[r2SCAN] orthorhombic Ni3B in Pnma, interstitial Pd (Pd_i) (remark: with one Ni atom pushed out of its site): lattice volume expansion due to a single palladium interstitial = 19.0 Å³